Computed values

- V₂CP MAX phase [P6₃/mmc]: DFT (r2SCAN) Im ε_inter at ħω = 3 eV 11, Im ε_inter at ħω = 5 eV 12
- Mn4Co5Ga [P4/mmm]: DFT (r2SCAN) electron occupation of the 3d subshell per manganese atom 5.7, band center ε_3d − EF of occupied Mn states -2.13 eV, electron occupation of the 3d subshell per cobalt atom 7.9, band center ε_3d − EF of occupied Co states -1.82 eV, electron occupation of the 4s subshell per gallium atom 1.1, band center ε_4s − EF of occupied Ga states -7.47 eV
- Y₂AgP₂O [C2/m]: DFT (r2SCAN) elastic constant C11 122 GPa, elastic constant C12 59.2 GPa, elastic constant C13 50.7 GPa, elastic constant C22 180 GPa, elastic constant C23 74.6 GPa, elastic constant C33 217 GPa
- NaFeS₂ [C2/m]: r2SCAN+rVV10 (remark: elastically unstable) ρ 2.71 g/cm3